First-principles data

Q: What does r2SCAN molecular dynamics give for the recoil ejection of SiCl from the surface of (100) face of Si0.5Ge0.5 with a dimer reconstruction of 2×1 periodicity and one chemisorbed chlorine per dimer atom (kick along the outward normal to the group SiCl as a whole, which has 2 Si-Si and 1 Si-Ge bonds to the surface and whose Si lies 2.10 Å below the highest atom, 1.22 nm² cell at 0 K, one trajectory after a recoil of 8.721 eV)?
A: The pull-back force on SiCl at 120.33 fs is 0.56 eV/Å and the pull-back force on SiCl at 151.7 fs is 0.32 eV/Å.